Computed values

According to r²SCAN, ScTa$_{3}$Zr$_{2}$ (P-62m, hexagonal) (on the lattice of ScHf3Zr2) has a calculated bandgap energy of 0.00 eV.

At the LDA (VWN) level, 2H beta-GaSe shows a calculated bandgap energy of 0.81 eV. In the lab, it shows a band gap of 2.09 eV (hexagonal).